Simulation summary

## clean InP(110) slab, Zn atom (in C2H5Zn; bonded to C, and to P of the surface) of the adsorbed product of the step ZnEt2 → ZnEt* + Et*, adsorbed at an areal density of 0.68/nm²
PBEsol ΔSCF on r²SCAN+rVV10 geometries results
remark: its lab check passed, but had no case like this; its calibration, in a metal, may not carry over; the product may have lower forms
Zn 2p3/2 core-level binding energy (CLBE, from the surface's pre-adsorption vacuum level, aligned to one measured peak): 1027.36 eV

## In-Ga-Zn oxide (amorphous, 1:4:1 metal atomic ratio), O atom (bonded to 2 In, 1 Ga and 1 Zn at 1.96 to 2.17 Å), quenched sample no. 4, free of defects
LAK on r²SCAN geometries results
remark: such values missed their lab check; a learned potential made the glass
¹⁷O C_Q: -1.37 MHz

## HfZrO4 (space group Pc), W on Hf's site next to Y on Hf's site, polar orthorhombic phase, Hf and Zr in alternate (001) planes, charge 0, spin 1/2, about C1 symmetry, nucleus: W with 7 O at 1.89 to 2.25 Å, part of the defect and with the most spin
DFT-HSE06 results
Voronoi atomic spin population ρ: 0.747 electrons
spin-up minus spin-down s occupation in the atom's PAW sphere: 0.041 electrons
PAW-sphere p spin population of the atom: 0.003 electrons
integrated d spin density inside the atomic PAW sphere: 0.730 electrons

## diffusion of the pair of substitutional Cl and a vacancy on Si sites along the (211) twin boundary in C11b MoSi2
DFT-r2SCAN results
remark: not checked against measurements
migration barrier E_m, [1-20] direction: 2.67 eV
migration barrier E_m, [21-5] direction: 2.67 eV
minimum migration barrier over directions, relative to the bulk value: 1.15 eV

## ordinary-density a-SiO2 constructed with a bond-switching algorithm, one HF molecule, lowest-energy interstitial site of one cell, centre 2.7 Å from the nearest pristine host atom, shortest contact with the host H···O 1.76 Å
rev-vdW-DF2 on r²SCAN+rVV10 geometries results
remark: not checked against measurements; the glass is a bond-switching model
incorporation energy relative to the isolated gas species (negative if bound): -0.42 eV

## amorphous oxide of In and Zn in the atomic ratio 1:5, O atom (bonded to 1 In and 4 Zn; 3.24 Å from the defect) at interstitial H (charge +1; as a hydroxyl; nearest metals Zn at 2.3 Å, Zn at 2.4 Å, In at 2.5 Å, In at 2.7 Å and Zn at 2.9 Å)
HSE06 on r²SCAN geometries results
remark: such values missed their lab check; a learned potential made the glass; the sign means little, as η is near 1
¹⁷O C_Q: -2.82 MHz

## CoSi2 (cobalt disilicide) (space group Fm-3m, no. 225), freestanding 1.13-nm-thick (110)-oriented thin film, slab of 6 atomic layers, ordered H adlayer (5 atoms/nm²) on the top surface
DFT-r2SCAN results
Fermi-level DOS normalized per conductor atom: 0.388 states/(eV atom)

## the reaction Rh(acac)(CO)2* → Rh(acac)(CO)* + CO* on Rh(211) precovered with 1.7 acac per nm², 1.78 nm² cell, acac: acetylacetonate
harmonic transition-state theory on RPBE//rev-vdW-DF2 results
remark: may be too fast, as any rise to the separated fragments isn't counted
decadic logarithm of the forward rate coefficient in s⁻¹ at 200 °C: -1.2
decadic logarithm of the forward rate coefficient in s⁻¹ at 300 °C: 1.1
decadic logarithm of the forward rate coefficient in s⁻¹ at 400 °C: 2.8

## N at the Σ9 (114)[1-10] symmetric tilt grain boundary in bcc W, most stable interstitial site, one solute atom per 0.85 nm²
DFT-r2SCAN results
remark: this method missed its lab check
ΔE_seg from a bulk W interstitial site (negative = attractive): -2.61 eV

## amorphous In-Ga-Zn oxide (In:Ga:Zn = 2:3:1), O atom (bonded to 2 In and 2 Ga; 3.27 Å from the defect) at an O vacancy (charge +2; the missing O was bonded to 1 In and 2 Ga; nearest metals Ga at 2.3 Å, Ga at 2.4 Å, In at 2.6 Å, Zn at 2.8 Å and Ga at 3.1 Å)
LAK on r²SCAN geometries results
remark: such values missed their lab check; a learned potential made the glass; includes a lasting rearrangement of the glass
¹⁷O C_Q: 3.52 MHz

## aqueous H2O2 etch step on an oxidized Ti nitride surface (cluster Ti(OH)3-NHTi(OH)3, Ti-N bond broken, O-O bond kept), 3 extra explicit H2O, [etchant] = 1 M, incoming ligand coordinates to the metal first
ωB97M-V/SMD//B3LYP-D4 results
remark: this method missed its lab check; includes the metal's uptake of water; the metal may hold too few waters; forms with a further bridge, which can be much lower, were left out
electronic energy of the fourth transition state relative to the separated reactants (Ti-N breaks and H transfer): -99.2 kJ/mol
electronic energy of the post-reaction complex with respect to the separated reactants: -186.2 kJ/mol

## clean MgO(100) slab, Si atom (bonded to 2 H and 2 N, and to O of the surface) of intact adsorbed SiH2(NHtBu)2, adsorbed at an areal density of 0.71/nm²
r²SCAN ΔSCF on r²SCAN+rVV10 geometries results
remark: its lab check passed, but had no case like this
Si 2p3/2 core-level binding energy (CLBE, from the surface's pre-adsorption vacuum level, aligned to one measured peak): 105.50 eV

## the reactant complex of the gas-phase oxidative addition Cu(acac) + Si2H6 → Cu(SiH3)2(acac), singlet; acac: acetylacetonate
ωB97X-D3(BJ) results
entropy relative to the separated reactants at 298 K and 1 bar: -144.9 J/(mol K)
additional inter-reactant Cu–H bond distance: 1.61 Å
Mayer bond order (MBO) of the additional Cu–H bond linking the reactants: 0.39
total Hirshfeld charge of the reactant 1 fragment: 0.02 e

## gaseous GeCl3(acac), name: (acetylacetonato)trichlorogermane
G0W0@ωB97X-D3(BJ)//ωB97X-D3(BJ) results
binding energy of occupied level 7, counted from the highest, with levels of like energy grouped: 12.0 eV
binding energy of occupied level 8, counted from the highest, with levels of like energy grouped: 12.4 eV
binding energy of occupied level 9, counted from the highest, with levels of like energy grouped: 13.2 eV
binding energy of occupied level 10, counted from the highest, with levels of like energy grouped: 13.5 eV
binding energy of occupied level 11, counted from the highest, with levels of like energy grouped: 13.8 eV
binding energy of occupied level 12, counted from the highest, with levels of like energy grouped: 14.5 eV

## reaction Zr(CH3)2(a) + H(a) → Zr(CH3)(a) + CH4(a) on Al-terminated (110) D0₂₃-ZrAl3
optB88-vdW//rev-vdW-DF2 results
remark: the same calculation in rev-vdW-DF2 missed its lab check; the saddle is only one stage's, and another may be higher; DFT didn't follow the whole path
activation barrier from reactants adsorbed at infinite separation: 0.90 eV

## Si vacancy with added H near the interface of pseudomorphic Si0.75Ge0.25 on Si(001), at a depth of 3.4 Å in the Si0.75Ge0.25 from interface 1
TASK results
remark: one site in one model; shallow levels aren't counted
stable charge state at the VBM of Si0.75Ge0.25: 0.00 e
most stable defect charge when the Fermi energy is at the bottom of the Si0.75Ge0.25 conduction band: -1 e

## interfacial Mo in the Rh(111)/Ta-TaN(0001) coincidence interface (Ta-terminated TaN, WC structure type), one solute per 1.00 nm² of interface, lattice-matched at 16:13 surface cells with a 13.9° twist, mismatch strain of 1.5% and 1.5% taken up by TaN
RPBE results
remark: not checked against measurements; an idealized interface, with no sites tried inside the TaN
segregation energy at the most stable site, relative to a substitutional site in bulk Rh (negative = favorable segregation): 0.17 eV

## an As vacancy near the interface of Al2O3 on In-terminated InAs(001), 8.2 Å into the InAs from interface 2, the lower cation-terminated (001) face of InAs against Al2O3, at a site bonded to 4 In
HISS results
remark: one site in one model; one charge is only metastable; the same calculation in HSE06 missed its lab check
+2/+1 trap level above the InAs valence band edge: -0.09 eV
+1/0 trap level above the InAs valence band edge: 0.94 eV
+1/-1 trap level above the InAs valence band edge: 0.85 eV
0/-1 trap level above the InAs valence band edge: 0.76 eV

## the third intermediate in the aqueous cleavage of the Si-O bond of SiF3-OZr(OH)3 (a cluster model of a silicate of Zr) by water, 3 further explicit waters, in pure water, associative path; at this point: adduct
ωB97M-V/SMD//B3LYP-D4 results
Wiberg bond index of the Si–O bond to the leaving group: 0.49
central Si atomic charge (IAO): 1.96 e
q_IAO(leaving O): -0.84 e

## TiB2 (space group P6/mmm), Zr migration by the vacancy mechanism, on Ti's site, paired with a vacancy of Ti, rich limits set by the pure elements or spontaneous vacancies, ignoring other compounds
PBEsol on r²SCAN geometries results
remark: the same calculation in r2SCAN missed its lab check; may not be converged with the cell's size; diffusion in real samples may be far faster
E_a for diffusion, equilibrium c_v, Ti-rich: 12.05 eV
E_a for diffusion, equilibrium c_v, B-rich: 8.66 eV

## hydrolysis of SiH2(GeH3)–OH (a cluster mimicking SiGe) at the Si–O bond promoted by H3PO4(aq), explicit solvation by 3 further H2O, 1 mol dm⁻³ etchant, by an associative mechanism
ωB97M-V/SMD//B3LYP-D4 results
remark: this method missed its lab check
ΔE_elec of the reactant complex vs. separated reactants: -39.6 kJ/mol
TS1 electronic energy relative to infinitely separated reactants (Si-O bond forming, H transferring): 2.7 kJ/mol
electronic energy ΔE of the addition intermediate referenced to the free reactants: -7.1 kJ/mol
E_elec(TS2, Si–O breaking and H transfer) − E_elec(separated reactants): -1.5 kJ/mol
electronic energy of the post-reaction complex with respect to the separated reactants: -40.4 kJ/mol

## monolayer PtSSe on monolayer PtS2, S-Pt-Se from the bottom, in AbC AbC stacking, stacking notation starts at the bottom, capitals mark anions, common in-plane lattice imposed on the layers
HSE06 on r²SCAN+rVV10 geometries results
remark: not checked against measurements
E_VBM − E_vac (top-side vacuum, k at 0.23 of Γ→K): -5.438 eV
VBM weight on layer 1 from the bottom: 44 %
VBM weight on layer 2 from the bottom: 56 %
vacuum-aligned CBM (top-side vacuum, 0.50 of the way from Γ to M): -3.971 eV
CBM weight on layer 1 from the bottom: 41 %
CBM weight on layer 2 from the bottom: 59 %

## amorphous oxide of Ga and Zn in the atomic ratio 5:1, O atom (bonded to 3 Ga; 3.68 Å from the defect) at interstitial H (charge -1; as a hydroxyl; nearest metals Ga at 2.3 Å, Ga at 2.4 Å, Ga at 2.6 Å, Ga at 2.7 Å and Zn at 3.1 Å)
HSE06 on r²SCAN geometries results
remark: such values missed their lab check; a learned potential made the glass; metals trap two of the electrons
¹⁷O C_Q: 5.86 MHz

## oxidation in water of the germanium–hydrogen bond of GeH(GeH3)(OH)-H, a cluster representing germanium, by H2O2, 3 extra explicit H2O, [etchant] = 1 M, multistep oxidation pathway
LC-ωPBE-D3(BJ)/SMD//B3LYP-D4 results
remark: this method missed its lab check; ωB97M-V's barriers for Ge and SiGe are far above those from measured etch rates
Gibbs energy of activation at 25 °C taken as the largest increase from the reactants or any preceding minimum: 176.1 kJ/mol
log10 k (Eyring, per bond, k in s⁻¹, 25 °C, 1 M etchant): -18.1

## amorphous HfO2 on amorphous Al2O3, Hf atom (bonded to 6 O at 1.95 to 2.29 Å; 2.4 Å from the defect's centre; 3.5 Å into the amorphous HfO2 from the interface) at an O vacancy (charge +2; 5.1 Å into the amorphous HfO2 from the interface) in a stack
PBEsol ΔSCF on HSE06 geometries results
remark: atoms' shifts narrowly missed their lab check; one small model of the interface; includes a wider rearrangement of the stack; the frozen core made Hf's shifts 21% too large in test molecules
Hf 4f core-electron binding energy shift (ΔCEBE), zeroed at the interior average of the amorphous HfO2 film without the defect: 0.44 eV
initial-state contribution to the Hf 4f core-level shift relative to the mean line position inside defect-free amorphous HfO2: 0.43 eV
Hf 4f CLS, screening part (ref. mean line inside defect-free a-HfO2): 0.01 eV

## ZrO2 in the tetragonal P42/nmc structure with Se substituted on 3.12% of the anion sites, σ = 0, Zr32O62Se2 supercell
DFT-PBEsol results
remark: the same calculation in r2SCAN+rVV10 missed its lab check; the tetragonal cell is distorted, and is tetragonal only on average; the cell is held, and may deform if free
orientationally averaged static dielectric constant, clamped cell: 38.6
smallest principal component of the clamped static dielectric tensor: 21.8
intermediate principal component of the static permittivity tensor (clamped): 44.2
largest principal static dielectric constant at fixed strain: 49.9

## Zn2SnO4 (P4122) with Si on 25% of the Sn sites (3.1×10²¹ cm⁻³), periodic array of neutral dopants, at the undoped r2SCAN lattice, no spin-orbit coupling
DFT-r2SCAN results
remark: not checked against measurements
VBM shift upon doping, with host-core alignment: 0.079 eV
spectral weight retained by the valence band edge: 92 %
Si contribution to the valence band maximum: 0.1 %
doping-induced conduction band edge shift (aligned at the host cores): 0.089 eV
fraction of spectral weight preserved at the conduction band edge: 99 %
Si contribution to the conduction band minimum: 2.8 %

## m-zirconia, F_i–Si_Zr center, C1 geometry, q = -1
HSE06 at r²SCAN's lattice results
Si–F bond length at the defect: 1.535 Å

## clean wurtzite ZnO(10-10), F atom (bonded to Mo, and to Zn of the surface; one of 3 alike) of intact adsorbed MoF6, adsorbed at an areal density of 0.75/nm²
r²SCAN ΔSCF on r²SCAN+rVV10 geometries results
remark: its lab check passed, but had no case like this; at best metastable, as a reacted form is lower; a bond of the surface opens
F 1s core-level binding energy (CLBE, from the surface's pre-adsorption vacuum level, aligned to one measured peak): 689.76 eV

## substrate-free HfO2 film with a thickness of 6 cation layers, cut parallel to the (111) plane of the polar Pca21 crystal, polarization along c, 1 OH⁻ adsorbed on the positive surface and 1 H⁺ on the negative surface per 45 Å² cell
r²SCAN+rVV10 results
remark: not checked against measurements
cation layer 1–2 spacing (numbering from the +P face): 2.950 Å
cation layer 2–3 spacing (numbering from the +P face): 2.934 Å
cation layer 3–4 spacing (numbering from the +P face): 2.938 Å
cation layer 4–5 spacing (numbering from the +P face): 2.944 Å
cation layer 5–6 spacing (numbering from the +P face): 2.927 Å

## Pt on Si's site with added H near the interface of SiO2 on Si0.75Ge0.25(001) strained to Si, at a depth of 3.4 Å in the Si0.75Ge0.25 from interface 1
DFT-HSE06 results
remark: one site in one model
net spin magnetic moment in charge state +1: 0.00 μ_B

## B diffusion along the Σ7 (21-30)[0001] symmetric tilt grain boundary in hcp Ru
DFT-PBEsol results
remark: the same calculation in r2SCAN missed its lab check
substitutional B energy relative to the most stable B site there: 0.63 eV
excess energy of B on an interstitial site over the most favorable B configuration there: 0.00 eV